formula & space group & case & functional & remark & result \\
\hline
PdNi & P-3m1 & -2.25% uniaxial strain along [1-100] & DFT (PBE) & - & density of states within about 0.2 eV of the Fermi energy 1.965 states/eV per atom; mean carrier speed at the Fermi energy 2.029 10⁵ m/s; spin polarisation of the electronic states near the Fermi level -74.42 %; maximum site-projected spin moment 0.811 Bohr magnetons; total energy per atom referenced to zero strain 3.250 meV atom⁻¹; uniaxial stress (tension positive) -3.568 GPa \\
CuTi & Pm-3m & on the lattice of CuZr & RPBE & doubtful & density of states within about 0.2 eV of the Fermi energy 0.867 states/eV per atom; spin polarisation of the electronic states near the Fermi level 6.08 % \\